| formula | symmetry | functional | bulk modulus [GPa] |
|---|---|---|---|
| ScAgS2 | P-421m | PBEsol | 80 |
| NaLi2YSb2 | P-3m1 | PBEsol | 42 |
| ordered Cd0.2Zn0.8S0.8Te0.2 | R3m | PBEsol | 66 |
| TiCrIr6 | P4/mmm | PET-OMat-S (machine-learned potential) | 293 |
| SrLaInSn | F-43m | BEEF-vdW | 36 |
| KGaGe | P63/mmc | PBEsol | 33 |
| TaNiP | P63/mmc | HSE06 | 249 |
| Hf2NbAlC4 | Pmmm | SevenNet-l3i5 (machine-learned potential) | 230 |
| Ta2VCo2Cu | C2/m | PBEsol | 241 |
| HfRuIrGa | F-43m | PBEsol | 236 |
| VTaNbIr | F-43m | PET-OMAD-S (machine-learned potential) | 225 |
| Na2CuPS4 | I-4 | PBEsol | 36 |
| InAlTe3 | Cc | PBEsol | 23 |
| Zr4Zn3In | P4/mmm | PBEsol | 110 |
| potassium tin tribromide | R3c | HSE06 | 4 |
| TiSb2O6F2 | P-3 | LDA | 37 |